Simulation summary

1. monoclinic LiSm2YTe5 [C2/m, No. 12]: r²SCAN V/N 33.8 Å3/atom
2. orthorhombic Ti3Ru2Ir3Si2O20 [Cmmm, No. 65]: r2SCAN+U V/N 10.0 Å3/atom